When SrIrN [P4/mmm] is calculated with r2SCAN+rVV10, the crystallographic density D<sub>x</sub> is 8.70 g/cc, the E<sub>hull</sub> (compound itself excluded from the hull) is -116 meV atom⁻¹, the cohesive energy E<sub>c</sub> is 5.49 eV per atom and the N(E<sub>F</sub>) is 0.25 per eV per atom. We ran r2SCAN+rVV10 on ReAlSi [C2/m] and found that its maximum eigenvalue of the hole effective-mass tensor is 15.9 m0, its splitting between the top two valence bands at the VBM is 0.95 eV, its minimum energy separation to the next conduction band for states near the CBM is 1.32 eV, its minimum splitting between the top two valence bands near the VBM is 0.80 eV, its average effective mass of the heavier carrier is 0.46 m0 and its contrast in directionality between electrons and holes is 32.8. When NbRh [P4/mmm, #123] is calculated with r2SCAN meta-GGA, the net spin moment is 0.00 μ_B/atom. We ran strained cells' levels (r2SCAN, without spin-orbit coupling) on Na<sub>2</sub>ZrS<sub>3</sub> [C2/m, #12] (temperature: 300, bands: hse06, carriers: holes, doping: 19) and found that its valence-band deformation potential is 1.8 eV. We ran r2SCAN+D4 on 2H-LiNbS2 [P63/mmc] and found that its electron band mass is 0.62 m0. We ran r2SCAN meta-GGA on MgAl<sub>3</sub>B<sub>2</sub> [P3m1, #156] and found that its computed bandgap energy is 0.00 eV. When Li₂AuAlAs₂ [Ibam] is calculated with HSE06 with spin-orbit coupling, the E<sub>g</sub>,dir − E<sub>g</sub> (HSE06+SOC) is 0.00 eV and the E<sub>g</sub>(HSE06) − E<sub>g</sub>(HSE06+SOC) is 0.02 eV. When Ca<sub>2</sub>Au<sub>2</sub>SiAs [P-6m2, #187] is calculated with r2SCAN+rVV10, the net spin moment is 0.00 μ_B/atom. We ran r2SCAN meta-GGA on YNi<sub>5</sub>H [P3m1, #156] and found that its net spin moment is 0.19 μ_B/atom. When TlBi3O4Br2 [Amm2] is calculated with r2SCAN meta-GGA, the average volume per atom is 21.3 Å³/atom. We ran r2SCAN meta-GGA on ICl3 [P-1] and found that its electric field gradient V<sub>zz</sub> at the I site is -177.33 10²¹ V/m², its I quadrupolar asymmetry parameter η<sub>Q</sub> is 0.05 and its highest ν<sub>NQR</sub>(¹²⁷I) is 884.5 MHz. When SbSI [P3m1] is calculated with r2SCAN+rVV10 with independent particles and r2SCAN+rVV10's gap, where absorption reaches 1 per μm, the photon energy at α = 1 × 10⁴ cm⁻¹ is 1.70 eV. We ran r2SCAN+D4 on SO<sub>3</sub>ClF [P2<sub>1</sub>, #4] and found that its ΔE<sub>f</sub> is -1.03 eV per atom. When TiCu<sub>2</sub>Hg [Fm-3m, #225] is calculated with r2SCAN meta-GGA, the crystallographic density D<sub>x</sub> is 10.67 g/cc, the E<sub>hull</sub> (compound itself excluded from the hull) is 72 meV atom⁻¹, the cohesive energy E<sub>c</sub> is 3.26 eV per atom and the N(E<sub>F</sub>) is 0.47 per eV per atom. When lithium hexafluorophosphate [P2<sub>1</sub>/c, #14] is calculated with r2SCAN+rVV10, the crystallographic density D<sub>x</sub> is 2.87 g/cc, the E<sub>hull</sub> (compound itself excluded from the hull) is 35 meV atom⁻¹ and the cohesive energy E<sub>c</sub> is 4.28 eV per atom. In experiments on LiPF6 (R-3), the density is 2.84 g/cm³. We ran r2SCAN, averaged at 300 K on NaLaCd<sub>2</sub>O<sub>4</sub> [C2/c, #15] and found that its mean hole effective mass m<sub>h</sub>* is 1.80 m0.